Computed values

| Crystal | Space group | Functional | Remark | Result |
|---|---|---|---|---|
| Ni2GaO2(BO3) | Pbam | r²SCAN+U | - | max. atomic moment 1.70 μB; saturation magnetisation μ_0M_s 0.00 T; energy gain of the FM state over the most stable alternative spin configuration -5 meV per magnetic atom |
| cubic SrTiO3(100) grown on cubic BN(100) | - | r²SCAN+rVV10 with HSE06 band edges | - | VBO (SrTiO3 relative to BN) -1.42 eV; CBO (SrTiO3 relative to BN) -3.87 eV |
| cubic ScS(100)/orthorhombic AgCu2PS4(010) | - | r²SCAN+rVV10 with HSE06 band edges | this method failed a lab check: a barrier's change between two metals on one substrate | n-type Schottky barrier height 0.961 eV; p-type Schottky barrier height 1.53 eV |
| Cr impurity in Al at T = 600 K | - | r²SCAN | - | ΔG_seg (bulk → GB) -0.045 eV; segregation energy at the most favorable site -0.170 eV; change in crystal volume due to one solute atom -3.42 Å^3 |
| Tl(0001)/β-gallia-type Ga2O3(100) interface | - | r²SCAN+rVV10 | - | interface distance d_int 2.94 Å |
| cubic ZnS(110) covered by hexagonal LiO(11-20) | - | r²SCAN+rVV10 | - | ideal work of separation 0.781 J/m^2; shortest distance across the interface 2.10 Å; potential step due to the interface dipole -1.31 eV |
| cubic RuS2(100) covered by orthorhombic PdSe2(001) | - | r²SCAN+rVV10 | - | ideal work of separation 1.34 J/m^2; shortest distance across the interface 2.51 Å; potential step due to the interface dipole 0.0596 eV |
| I41/amd TiO2(112) on Pnma MoO3(100) | - | r²SCAN+rVV10 | - | ideal work of separation 0.534 J/m^2; shortest distance across the interface 2.30 Å; potential step due to the interface dipole 1.11 eV |
| rhombohedral Ba2BiSbO6(10-14) covered by cubic Cu(110) | - | r²SCAN+rVV10 | this method failed a lab check: work of separation | ideal work of separation 1.38 J/m^2 |
| orthorhombic Mo2C(010) covered by cubic Au(111) | - | r²SCAN+rVV10 | - | ideal work of separation 3.17 J/m^2; shortest distance across the interface 2.21 Å; ΔΦ (Au relative to Mo2C) 0.770 eV |
| cubic ZrO2(111) covered by orthorhombic SrCaSi(001) | - | r²SCAN+rVV10 | - | ideal work of separation 1.06 J/m^2; shortest distance across the interface 2.22 Å; potential step due to the interface dipole -1.21 eV |
| WN on amorphous ZrO2 | - | r²SCAN | a learned potential made the glass; this method failed a lab check: effective work function on HfO₂ | EWF 4.10 eV |
| Si1−xGex (x = 0.90625)/ZnSe heterojunction on a (110) Ge substrate | - | HSE06+SOC | this method failed a lab check: barrier for electrons | CBO (ZnSe relative to Si0.09375Ge0.90625) 0.0380 eV |
| trigonal Te(10-10) covered by cubic SrO(100) | - | r²SCAN+rVV10 | - | ideal work of separation 0.443 J/m^2; shortest distance across the interface 2.24 Å; potential step due to the interface dipole -1.59 eV |
| cubic Ba2MgWO6(100) grown on cubic BaSnO3(100) | - | r²SCAN+rVV10 with HSE06 band edges | - | VBO (Ba2MgWO6 relative to BaSnO3) -0.201 eV; CBO (Ba2MgWO6 relative to BaSnO3) 1.50 eV |
| AlAs0.125Sb0.875/InAs0.5625Sb0.4375 on GaSb(001) | - | HSE06+SOC | a layer has next to no gap | CBO (InAs0.5625Sb0.4375 relative to AlAs0.125Sb0.875) -1.16 eV; VBO (AlAs0.125Sb0.875 relative to InAs0.5625Sb0.4375) -0.314 eV; theoretical bandgap of AlAs0.125Sb0.875 1.51 eV; theoretical bandgap of InAs0.5625Sb0.4375 0.0393 eV |